First-principles data

crystal  space group  system  method  remark  strain normal to the (001) plane [%]
KLiTe  P4/nmm  +3% (001) biaxial strain  DFT-PBEsol  -  -2.574
BiDyPt  F-43m  +1% (001) biaxial strain  DFT-PBE  doubtful: the cells may be in different spin or electronic states, so their differences needn't come from the stated change  -0.886
Ga3HfNi12  P4/mmm  +1% (001) biaxial strain  DFT (LDA)  -  -1.357
Ta2Si3C5  I-4m2  -0.8% biaxial strain in the (001) plane  DFT-PBEsol  -  0.738